First-principles data

orthorhombic Al1 Cd1 In1 O4 in Imma ([001], [100] shear strain component = +1.12%) was studied in DFT (PBE), where its energy difference ΔE with respect to the unstrained lattice equals 0.421 meV atom⁻¹ and its shear stress equals 0.877 GPa.
ZB GaAs (biaxially strained by +2% in the (001) plane) was studied in rev-vdW-DF2, where its energy difference ΔE with respect to the unstrained lattice equals 5.689 meV atom⁻¹ and its average in-plane normal stress (+ tensile, − compressive) equals 1.910 GPa.
tetragonal Mg1 O4 Zn3 in I-42m (biaxially strained by +0.75% in the (100) plane) was studied in rigid-ion Morse (force field), where its energy difference ΔE with respect to the unstrained lattice equals 0.292 meV atom⁻¹ and its average in-plane normal stress (+ tensile, − compressive) equals 0.518 GPa.
Within PET-OMat-S (machine-learned potential), hexagonal Ag2 Ga1 in P-62m (biaxially strained by +1% in the (0001) plane) is found to have an energy difference ΔE with respect to the unstrained lattice of 1.503 meV atom⁻¹ and an average in-plane normal stress (+ tensile, − compressive) of 1.391 GPa.
ceria (CeO2) (+4.5% strain along [111], no Poisson relaxation) was studied in PBE+D3, where its energy difference ΔE with respect to the unstrained lattice equals 18.20 meV atom⁻¹ and its uniaxial stress (+ tensile, − compressive) equals 8.963 GPa.
Within SevenNet-l3i5 (machine-learned potential), rhombohedral Co1 Fe1 Ni2 in R-3m (-1.5% biaxial strain in (0001), no Poisson relaxation) is found to have an energy difference ΔE with respect to the unstrained lattice of 5.210 meV atom⁻¹ and an average in-plane normal stress (+ tensile, − compressive) of -5.478 GPa.
Within MACE-MPA-0 (machine-learned potential), trigonal N8 Nb3 Ta3 V2 in P3m1 (-2.4% biaxial strain in (0001), no Poisson relaxation) is found to have an energy difference ΔE with respect to the unstrained lattice of 30.82 meV atom⁻¹ and an average in-plane normal stress (+ tensile, − compressive) of -20.98 GPa.
Within DFT (PBEsol), karrooite (MgTi2O5) in Cmcm (biaxially strained by +1% in the (100) plane) is found to have an energy difference ΔE with respect to the unstrained lattice of 1.713 meV atom⁻¹ and an average in-plane normal stress (+ tensile, − compressive) of 2.469 GPa.
Within DFT (PBE), monoclinic Ge1 Hf1 Si3 Ti1 in C2 (+2.4% biaxial strain in (001), no Poisson relaxation) (remark: doubtful) is found to have an energy difference ΔE with respect to the unstrained lattice of 15.87 meV atom⁻¹.
Within PET-MAD-S 1.6+D3(BJ) (machine-learned potential), a sheet of Nb1 Re1 S6 W1 (+1% in-plane uniaxial strain perpendicular to the shortest lattice vector) is found to have an energy difference ΔE with respect to the unstrained lattice of 1.136 meV atom⁻¹ and a σ_2D (uniaxial, tensile positive) of 1.146 N/m.
Within SevenNet-0 (machine-learned potential), tetragonal Al5 Co4 Ni1 in P4/m (biaxially strained by -3.6% in the (001) plane) is found to have an energy difference ΔE with respect to the unstrained lattice of 16.50 meV atom⁻¹ and an average in-plane normal stress (+ tensile, − compressive) of -6.184 GPa.
orthorhombic O8 Ti3 Zr1 in C222 (uniaxially strained by -1.5% along [001]) was studied in DFT (PBEsol), where its energy difference ΔE with respect to the unstrained lattice equals 1.297 meV atom⁻¹ and its uniaxial stress (+ tensile, − compressive) equals -2.200 GPa.